DFT results

Q: What does HSE06-D3//r2SCAN+rVV10 give for SiCl2 adsorption on OH- and H-covered Si(100)-2×1, one OH and one H per dimer, all OH on the same side of the row (coverage 0.85 per nm², reacted: SiOHCl2 (with OH from the surface, on Si)) (remark: not checked against measurements; other products may be lower)?
A: The E_ads for reactive adsorption from the gas phase (negative if exothermic) is -2.77 eV.